1. m-zirconia, Au_{Zr}, charge -2, spin 1/2, about C1 symmetry, nucleus: Zr with 7 O at 2.00 to 2.28 Å, 3.67 Å from the atom with the most spin: PBEsol on HSE06 geometries (remark: not checked against measurements; the sign means little, as η is near 1) quadrupole interaction constant eQV_zz/h for zirconium-91 -23.7 MHz
2. HZO (HfZrO4) in Pc, Al_{Hf}-N_{O} associate, polar orthorhombic phase, Hf and Zr in alternate (001) planes, charge +1, spin 1/2, on the O site with 2 Hf and 1 Zr at a mean 2.11 Å, about C1 symmetry, nucleus: Zr with 6 O at 2.03 to 2.22 Å and 1 N at 2.36 Å, 2.36 Å from the atom with the most spin: r²SCAN on HSE06 geometries quadrupole interaction constant eQV_zz/h for zirconium-91 -30.0 MHz, ∫(ρ↑ − ρ↓) dV over the atom's Voronoi cell -0.011 electrons